Calculated properties

We ran HSE06 on As on Mg's site in MgZnO2 (Pmc21) (an ordered alloy) (remark: this charge state isn't settled) and found that its As–O nearest-neighbour bond length for charge +3 is 1.70 Å, its Δr(As) from the lattice site, q = +3 is 0.04 Å, its As–O nearest-neighbour bond length for charge +1 is 1.81 Å and its Δr(As) from the lattice site, q = +1 is 0.06 Å.

When As incorporated on the O sublattice (As_O) in α-aluminium oxide (#167) is calculated with DD-RSH-CAM, the As–O nearest-neighbour bond length for charge +6 is 1.79 Å, the Δr(As) from the lattice site, q = +6 is 1.94 Å, the As–O nearest-neighbour bond length for charge +4 is 1.73 Å and the Δr(As) from the lattice site, q = +4 is 1.20 Å.